DFT results

β-Ga2O3 (C2/m) with W on 4.17% of the Ga sites (1.6×10²¹ cm⁻³) (periodic array of neutral dopants, site beside 6 O, at the undoped r2SCAN lattice, site symmetry m, no spin-orbit coupling) was studied in r2SCAN meta-GGA (remark: not checked against measurements; dopant states pin the Fermi level, so the carrier count is an estimate), where its mean energy of the majority-spin W d level in the conduction band (above the valence band edge) equals 3.42 eV, its bottom of the majority-spin W d level in the conduction band (above the valence band edge) equals 3.31 eV, its top of the majority-spin W d level in the conduction band (above the valence band edge) equals 3.52 eV, its filling of the majority-spin W d level in the conduction band equals 91 % and its share on W of the majority-spin W d level in the conduction band equals 77 %.